DFT (PBEsol) gives Y2O3 in R-3c a formation energy per atom of -3.65 eV per atom. Experimentally, Y2O3 (cubic, Ia-3) has a formation enthalpy of -455.4 kcal/mol (298 K).

PBE+D3(BJ) predicts that CuScAsCl in R3m has a formation energy per atom of -0.68 eV per atom.

PET-OMat-S (machine-learned potential) gives B5N3As2 in R3m a formation energy per atom of -0.08 eV per atom.

PBE+D3(BJ) predicts that a sheet of MoSeTe in P21/m (1 layer) has a formation energy per atom of -0.33 eV per atom.

MS2 predicts that rock-salt ScSe in Fm-3m (remark: doubtful: it includes the strain energy of another functional's geometry) has a formation energy per atom of -1.69 eV per atom.

DFT (PBE) gives K3Ag in Pm-3m a formation energy per atom of 0.10 eV per atom.

DFT (PBE) predicts that Pb2LaNbS2O4 in Pmm2 (remark: doubtful: it includes the strain energy of another functional's geometry) has a formation energy per atom of -1.72 eV per atom.

DFT (PBE) gives Mg2SnS3 in Immm (remark: doubtful: it includes the strain energy of another functional's geometry) a formation energy per atom of -1.00 eV per atom.

PET-OMAD-S+D3(BJ) (machine-learned potential) predicts that BiSbBr6 in R3 has a formation energy per atom of -0.92 eV per atom.

DFT (PBE) gives Fe3Ni2 in C2/m a formation energy per atom of 0.01 eV per atom.

PET-OMAD-S (machine-learned potential) gives SnPb3Ge4 in I-42m a formation energy per atom of 0.21 eV per atom.

PET-OMAD-S (machine-learned potential) predicts that Sn2GeSi in P3m1 has a formation energy per atom of 0.12 eV per atom.